With LDA, we obtain for orthorhombic Sr₅Sn₄O₁₃ (space group Cmc2₁, orthorhombic) (remark: not checked against measurements) a static k value (at 0 K) of 15.5.